PBE run on LaRuSi (P4/nmm, #129), (001)-oriented surface finished: surface energy = 0.41 J/m²
r2SCAN run on BaIr₂Al₄ (I4/mcm, #140), (110)-oriented surface, another cut finished: surface energy = 1.18 J/m²
r2SCAN run on ThGe₂ (Cmcm, #63), (130)-oriented surface finished: surface energy = 0.98 J/m²
r2SCAN+rVV10 run on KInCl2 (Cmcm), (111) surface finished: surface energy = 0.18 J/m²
r2SCAN+rVV10 run on CsCl-type LiPd, (110)-oriented surface finished: surface energy = 1.29 J/m²
PBE run on LiPt2 (Fd-3m), (111) surface finished: surface energy = 1.15 J/m²
r2SCAN run on CaY₂Cu₃Si₃ (P3m1, #156), (0001)-oriented surface finished: surface energy = 1.23 J/m²
PBE run on La2Fe (P42/mnm), (101) surface, no spin finished: surface energy = 0.64 J/m²
PBE run on BaMo₃P₃ (P6₃/m, #176), (10-10)-oriented surface finished: surface energy = 0.27 J/m²
r2SCAN+rVV10 run on CaScAu2 (Fm-3m), (110) surface finished: surface energy = 1.01 J/m²
r2SCAN+rVV10 run on CsNO₂ (Cm, #8), (010)-oriented surface (remark: perhaps lowered by a distortion) finished: surface energy = 0.20 J/m²
r2SCAN run on LaNiBC (P4/nmm, #129), (110)-oriented surface, no spin finished: surface energy = 1.16 J/m²
PBE run on CsFe₂P₂ (I4/mmm, #139), (001)-oriented surface, another cut, no spin finished: surface energy = 0.58 J/m²
r2SCAN+rVV10 run on CuZn₃Po₄ (P-43m, #215), (110)-oriented surface finished: surface energy = 0.42 J/m²
r2SCAN+rVV10 run on SrV₂O₆ (C2/m, #12), (20-1)-oriented surface finished: surface energy = 0.51 J/m²
PBE run on SrGe₂ (P-3m1, #164), (01-11)-oriented surface finished: surface energy = 0.51 J/m²